DFT results

borosilicate glass B-O scission by OH⁻ (aqueous, cluster model B(OH)2-OSi(OH)3), 6 further explicit waters, etchant at 1 mol/L, associative path by ωB97M-V/SMD//B3LYP-D4 (remark: this method missed its lab check) -> ΔE_elec of the product complex vs. separated reactants -98.3 kJ mol⁻¹
Ge–O bond cleavage in Ge(OH)3-OSiH3, a cluster model of oxidized SiGe, via acidic hydrolysis with H3O⁺ in aqueous solution, 1 further explicit water, etchant at 1 mol/L, associative path by ωB97M-V/SMD//B3LYP-D4 (remark: this method missed its lab check; with so few waters the separated reactants lie too high, so the etchant seems too reactive) -> ΔE_elec of the product complex vs. separated reactants -23.6 kJ mol⁻¹
Si-Si scission by OH⁻(aq) (Si model cluster: SiH(SiH3)2-SiH3), 2 further explicit waters, etchant at 1 mol/L, associative path by ωB97M-V/SMD//B3LYP-D4 (remark: this method missed its lab check) -> ΔE_elec of the product complex vs. separated reactants -111.7 kJ mol⁻¹